PET-OMat-S (machine-learned potential) run on NbMo3V8 [P-4m2] finished: E_f = -0.02 eV/atom
HSE06 run on In6AlP6Sb [R3m] finished: E_f = -0.32 eV/atom
r²SCAN run on V3P [Pm-3n] finished: E_f = -0.72 eV/atom
r2SCAN+rVV10 run on Cd3PbTe4 [Pmm2] finished: E_f = -0.41 eV/atom
HSE06 run on Mg5Pd [P-62m] finished: E_f = -0.27 eV/atom
BLYP+D3 run on Zn5S2Se3 [R3m] finished: E_f = -0.93 eV/atom
r²SCAN run on ruthenium monoboride [P63/mmc] finished: E_f = -0.29 eV/atom
PET-OMAD-S (machine-learned potential) run on InAl2GaAs2Sb2 [Pm] finished: E_f = -0.20 eV/atom
LDA run on TiNiAl2 [Cmcm] finished: E_f = -0.54 eV/atom
r²SCAN run on Mg2NbN3 [C2/m] finished: E_f = -1.22 eV/atom
HSE06 run on ReNi2 [Cmcm] finished: E_f = 0.08 eV/atom
PBEsol run on GeSi2 [C2/m] finished: E_f = 0.01 eV/atom
RPA@r2SCAN run on B6C [R-3m] finished: E_f = -0.04 eV/atom
SCAN+rVV10 run on Ba3Sr3S2Se4 [C2] finished: E_f = -2.38 eV/atom
r2SCAN+SOC run on CuHg2AlS4 [I-42m] finished: E_f = -0.61 eV/atom
HSE06 run on Ga3Al2PSb4 [R3m] finished: E_f = -0.26 eV/atom